Simulation summary

When Sc6Pt2Be [P-62m] is calculated with DFT-r2SCAN, the calculated density is 6.09 g/cm^3, the cohesive energy is 4.98 eV per atom and the DOS(E_F) is 0.581 per eV per atom.
When tetragonal BeMoO₄ [I4̄] is calculated with DFT-r2SCAN, the calculated density is 2.44 g/cm^3, the formation energy with respect to competing phases is 13 meV/atom and the cohesive energy is 5.82 eV per atom.
When orthorhombic ThRhAs [Pnma] is calculated with DFT-r2SCAN, the calculated density is 10.86 g/cm^3, the formation energy with respect to competing phases is 10 meV/atom, the cohesive energy is 6.04 eV per atom and the DOS(E_F) is 0.14 per eV per atom.
We ran DFT-r2SCAN on tetragonal Ir₃Be₂ [I4/mmm] and found that its calculated density is 16.69 g/cm^3, its formation energy with respect to competing phases is 386 meV/atom, its cohesive energy is 5.87 eV per atom and its DOS(E_F) is 0.59 per eV per atom.
When CoNbO4 [C2/m] is calculated with r²SCAN+U, the calculated density is 5.08 g/cm^3 and the formation energy with respect to competing phases is 48 meV/atom.
When orthorhombic NiPd₂As₂ [Ibam] (spin-paired calculation) is calculated with DFT-r2SCAN, the calculated density is 9.12 g/cm^3, the cohesive energy is 4.10 eV per atom and the DOS(E_F) is 0.394 per eV per atom.
We ran r²SCAN+rVV10 on Na2CdCl4 [Pbam] and found that its calculated density is 3.10 g/cm^3, its formation energy with respect to competing phases is 3 meV/atom and its cohesive energy is 3.10 eV per atom.
We ran r²SCAN+rVV10 on Zr3Tl2P2 [P-3m1] and found that its calculated density is 8.05 g/cm^3, its formation energy with respect to competing phases is 224 meV/atom, its cohesive energy is 5.03 eV per atom and its DOS(E_F) is 0.81 per eV per atom.
When monoclinic CsSiN₂H [C2/c] is calculated with DFT-r2SCAN, the calculated density is 3.96 g/cm^3, the formation energy with respect to competing phases is -7 meV/atom and the cohesive energy is 4.23 eV per atom.
We ran DFT-r2SCAN on tetragonal Sr₃SiO₅ [I4/mcm] and found that its calculated density is 4.83 g/cm^3, its formation energy with respect to competing phases is 11 meV/atom and its cohesive energy is 5.91 eV per atom.
We ran DFT-r2SCAN on orthorhombic RhVO₄ [Pnma] and found that its calculated density is 5.02 g/cm^3 and its cohesive energy is 5.44 eV per atom.
We ran r²SCAN+rVV10 on cubic LiPtAl₂ [Fm3̄m] and found that its calculated density is 7.74 g/cm^3, its formation energy with respect to competing phases is -28 meV/atom, its cohesive energy is 4.67 eV per atom and its DOS(E_F) is 0.23 per eV per atom.
We ran DFT-r2SCAN on orthorhombic LuYTi₄Ge₂ [Amm2] and found that its calculated density is 6.32 g/cm^3, its formation energy with respect to competing phases is 12 meV/atom and its cohesive energy is 4.96 eV per atom.
When tetragonal LaAlSi₃ [I4mm] (spin-paired calculation) is calculated with DFT-r2SCAN, the calculated density is 4.18 g/cm^3, the cohesive energy is 4.56 eV per atom and the DOS(E_F) is 0.35 per eV per atom.
We ran DFT-PBE on cubic VZn₃ [Pm3̄m] and found that its calculated density is 7.34 g/cm^3, its formation energy with respect to competing phases is -22 meV/atom, its cohesive energy is 2.23 eV per atom and its DOS(E_F) is 0.49 per eV per atom.
When cubic LaMg₃ [Fm3̄m] is calculated with DFT-r2SCAN, the calculated density is 3.33 g/cm^3, the formation energy with respect to competing phases is -24 meV/atom, the cohesive energy is 2.42 eV per atom and the DOS(E_F) is 0.47 per eV per atom.